1. tin solute at the Σ5 (210)[001] coincidence-site-lattice symmetric tilt boundary in bcc molybdenum, solute on the Mo site 0.3 Å away from the interface plane, boundary area of 0.89 nm² per solute atom: r2SCAN (remark: this method missed its lab check) solute segregation energy, referenced to a substitutional site in bulk Mo (negative values favour segregation) -0.37 eV